Computed values

TiNb2Rh3 in Cmmm by r²SCAN => interband part of Im ε(ω) at a photon energy of 3 eV 23, interband part of Im ε(ω) at a photon energy of 5 eV 15
YNi5Zn7 in Imm2 by r²SCAN => unscreened intraband plasma energy 4.43 eV, minimum Drude plasma frequency over polarization directions 3.07 eV, energy of the lowest plasmon mode 13.47 eV, plasmonic quality factor −ε1/ε2 at 633 nm 0.39, total solar absorptance of an opaque surface 34 %, T_lum (film thickness 10 nm) 25 %